Calculated properties

Ba$_3$Ga$_2$N$_4$ (Pnna)
functional: r2SCAN shifted to the HSE06 gap
theoretical blueshift of the absorption onset from the bandgap: 0.28 eV
lowest photon energy with direct absorption coefficient α$_{dir}$ ≥ 10 μm⁻¹: 3.47 eV
coefficient of direct absorption for 589 nm light: 0.00 per μm
photovoltaic efficiency limit of a 0.5 μm film from direct optical transitions: 5.2 %

Fe2SbBr8 (C2/m)
functional: r2SCAN+U+rVV10 shifted to the HSE06 gap
n$_∞$: 2.95
high-frequency relative permittivity: 8.70
refractive index at 589 nm: 2.10
birefringence in the long-wavelength limit: 1.741
optical anisotropy Δn (589 nm): 0.518
lowest photon energy with direct absorption coefficient α$_{dir}$ ≥ 1 μm⁻¹: 0.55 eV